When Cs₄PbNp₃O₁₂ (space group Im3̄m) is calculated with r2SCAN+U, the V/N is 17.4 A^3/atom.
We ran DFT (r2SCAN) on ScPt₃Zn₂ (space group P4/mmm) and found that its spectral reflectance R(λ) at 450 nm is 51 %, its spectral reflectance R(λ) at 550 nm is 60 %, its spectral reflectance R(λ) at 633 nm is 62 % and its spectral reflectance R(λ) at 650 nm is 63 %.